[r2SCAN+rVV10] C8H9F8N4NiP [C2/c]: average Bader volume per Ni atom = 8.9 Å^3, average Bader volume per C atom = 9.1 Å^3, average Bader volume per P atom = 2.2 Å^3, average Bader volume per N atom = 12.5 Å^3, average Bader volume per H atom = 4.4 Å^3, average Bader volume per F atom = 14.0 Å^3
[r2SCAN+rVV10] C20H26FNO2 [P1]: average Bader volume per C atom = 8.9 Å^3, average Bader volume per H atom = 6.7 Å^3, average Bader volume per O atom = 15.7 Å^3, average Bader volume per N atom = 23.1 Å^3, average Bader volume per F atom = 16.1 Å^3
[r2SCAN] BaBe2(AsO4)2 [P-3m1]: average Bader volume per Ba atom = 25.8 Å^3, average Bader volume per Be atom = 1.3 Å^3, average Bader volume per As atom = 7.8 Å^3, average Bader volume per O atom = 16.1 Å^3
[r2SCAN] Y3ScIn [Cmcm]: average Bader volume per Y atom = 24.3 Å^3, average Bader volume per Sc atom = 24.8 Å^3, average Bader volume per In atom = 43.0 Å^3
[r2SCAN+rVV10] La2Ge2Se [R-3m]: average Bader volume per La atom = 23.5 Å^3, average Bader volume per Ge atom = 23.8 Å^3, average Bader volume per Se atom = 34.0 Å^3
[r2SCAN] Ca2Cu2Zn [C2/c]: average Bader volume per Ca atom = 15.1 Å^3, average Bader volume per Cu atom = 23.8 Å^3, average Bader volume per Zn atom = 25.4 Å^3
[r2SCAN+rVV10] Rb2TbTmTe4 [P2/m]: average Bader volume per Rb atom = 29.5 Å^3, average Bader volume per Tb atom = 18.4 Å^3, average Bader volume per Tm atom = 16.8 Å^3, average Bader volume per Te atom = 49.1 Å^3
[r2SCAN] CaAgO2 [C2/m]: average Bader volume per Ag atom = 15.9 Å^3, average Bader volume per Ca atom = 11.5 Å^3, average Bader volume per O atom = 13.0 Å^3